formula; case; theory; remark; WF [eV]
SnTiSe2Te2; 2D slab, on the lattice of HfSnSe2Te2; DFT (PBE); doubtful; 5.09
Ti2SSe3; 2D slab, +0.75% uniaxial strain in its plane, at right angles to a shortest lattice vector; DFT (PBE); -; 5.32
SnNbS4; 2D slab; r2SCAN meta-GGA; -; 5.73
Re2SSe3; 2D slab, on the lattice of W2SSe3; DFT (PBEsol); doubtful; 4.33
BiCd2I; 2D slab; DFT (PBE); doubtful; 3.88
TiSe2; 2D slab; DFT-LDA; -; 5.58
TiSSe; sheet; vdW-DF-C09; doubtful; 5.47
ReMo3S8; 2D slab, +2% biaxial strain in its plane; r2SCAN meta-GGA; -; 4.66
NbWS4; sheet; r2SCAN meta-GGA; -; 6.05
ReMoTe4; 2D slab; DFT-LDA; -; 4.69
SnZrS2Se2; 2D slab, -1.5% biaxial strain in its plane; SCAN; doubtful; 6.16
PtSnTe4; 2D slab; DFT (PBE); -; 4.67